r2SCAN+rVV10 run on non-crystalline zirconium lanthanum aluminum oxide (La/(Zr+La+Al) = 0.44, Al/(Zr+La+Al) = 0.11) (remark: a learned potential made the glass) finished: gravimetric density = 5.612 g cm⁻³, elastic modulus = 106 GPa, average cation CN = 6.38, average bond distance = 2.285 Å, energy of formation = -3.67 eV per atom
r2SCAN with HSE06's shift run on non-crystalline SiYON (25.1 at.% Si, 16 at.% Y, 28.3 at.% O and 30.6 at.% N) (remark: a learned potential made the glass) finished: calculated Tauc gap = 4.46 eV, real part of the refractive index at 633 nm = 1.982
r2SCAN+rVV10 run on non-crystalline Ge–Sb–Se (15 at.% Ge, 22 at.% Sb and 63 at.% Se) (remark: a learned potential made the glass) finished: gravimetric density = 4.674 g cm⁻³, elastic modulus = 15.4 GPa, mean coordination number ⟨r⟩ = 2.56, average bond distance = 2.513 Å, energy of formation = -0.204 eV per atom
r2SCAN+rVV10 run on non-crystalline hafnium silicon oxide (Hf₀.₇Si₀.₃O₂) (remark: a learned potential made the glass) finished: gravimetric density = 7.177 g cm⁻³, elastic modulus = 125 GPa, average cation CN = 5.62, average bond distance = 1.999 Å, energy of formation = -3.48 eV per atom
r2SCAN+rVV10 run on non-crystalline Ge–As–Te–S (42 at.% Ge, 22 at.% As, 9 at.% Te and 27 at.% S) (remark: a learned potential made the glass) finished: gravimetric density = 4.343 g cm⁻³, elastic modulus = 34.9 GPa, mean coordination number ⟨r⟩ = 3.05, average bond distance = 2.434 Å, energy of formation = -0.0484 eV per atom
r2SCAN+rVV10 run on non-crystalline aluminum titanium oxide (Ti/(Al+Ti) = 0.5) (remark: a learned potential made the glass) finished: gravimetric density = 3.682 g cm⁻³, elastic modulus = 150 GPa, average cation CN = 5.30, average bond distance = 1.895 Å, energy of formation = -3.26 eV per atom
r2SCAN with HSE06's shift run on non-crystalline gallium tin zinc oxide (Sn/(Ga+Sn+Zn) = 0.39, Zn/(Ga+Sn+Zn) = 0.22) (remark: a learned potential made the glass) finished: real part of the refractive index at 633 nm = 2.007
DFT-r2SCAN run on non-crystalline Si–Se (23 at.% Si and 77 at.% Se) (remark: a learned potential made the glass) finished: εs = 6.43
r2SCAN+rVV10 run on non-crystalline Si₀.₈₀₈C₀.₁₉₂:H (48 at.% H, 1.973 g/cm3) (remark: a learned potential made the glass) finished: elastic modulus = 72.1 GPa, mean coordination number ⟨r⟩ = 4.00, average bond distance = 2.284 Å, energy of formation = 0.0829 eV per atom, pressure P = 5.2 GPa
r2SCAN+rVV10 run on non-crystalline Ge–Te (34 at.% Ge and 66 at.% Te) (remark: a learned potential made the glass) finished: gravimetric density = 5.462 g cm⁻³, elastic modulus = 22.7 GPa, mean coordination number ⟨r⟩ = 2.73, average bond distance = 2.689 Å, energy of formation = 0.0634 eV per atom
DFT-r2SCAN run on non-crystalline SiAlON (21.5 at.% Si, 19.8 at.% Al, 30.5 at.% O and 28.2 at.% N) (remark: a learned potential made the glass) finished: εs = 7.91
DFT-r2SCAN run on non-crystalline hafnium yttrium silicon oxide (Y/(Hf+Y+Si) = 0.43, Si/(Hf+Y+Si) = 0.07) (remark: a learned potential made the glass) finished: εs = 17.0
DFT-r2SCAN run on amorphous Si81Mg19 oxynitride with 9% N (remark: a learned potential made the glass) finished: εs = 5.64
r2SCAN+rVV10 run on non-crystalline AlYHfON (21.1 at.% Al, 12.8 at.% Y, 7.4 at.% Hf, 44.6 at.% O and 14.1 at.% N) (remark: a learned potential made the glass) finished: gravimetric density = 5.234 g cm⁻³, elastic modulus = 143 GPa, average cation CN = 5.20, average bond distance = 2.074 Å, energy of formation = -3.01 eV per atom
DFT-r2SCAN run on amorphous Sn49In35Ge16 oxide (remark: a learned potential made the glass) finished: εs = 14.0
r2SCAN+rVV10 run on non-crystalline Ge–Te–Se (43 at.% Ge, 38 at.% Te and 19 at.% Se) (remark: a learned potential made the glass) finished: gravimetric density = 5.186 g cm⁻³, elastic modulus = 26.7 GPa, mean coordination number ⟨r⟩ = 2.83, average bond distance = 2.594 Å, energy of formation = -0.0201 eV per atom